Calculated properties

ωB97X-D3(BJ) gives Al(CH3)2Cl + SiH(CH3)3 → AlH(CH3)2 + SiCl(CH3)3 (gas-phase ligand exchange) a Al-Cl distance (reacting bond in the first reactant) of 2.11 Å, a Al-Cl Mayer bond order (reacting bond in the first reactant) of 1.14, a Hirshfeld charge on the Al in the first reactant of 0.58 e, a Si-H distance (reacting bond in the second reactant) of 1.49 Å, a Si-H Mayer bond order (reacting bond in the second reactant) of 0.94 and a Hirshfeld charge on the Si in the second reactant of 0.36 e.
ωB97X-D3(BJ) predicts that the entrance-channel complex of the gas-phase WCl5 + Al(C2H5)3 → W(C2H5)Cl4 + Al(C2H5)2Cl exchange reaction (doublet) has a Al-Cl distance (bond that the reaction forms) of 2.48 Å and a Al-Cl Mayer bond order (bond that the reaction forms) of 0.34.
ωB97X-D3(BJ) predicts that the reactant complex of the gas-phase ligand exchange ScCp2Cl + Al(CH3)3 → Sc(CH3)Cp2 + Al(CH3)2Cl (singlet) has a Al-Cl distance (bond that the reaction forms) of 3.66 Å and a Al-Cl Mayer bond order (bond that the reaction forms) of 0.00.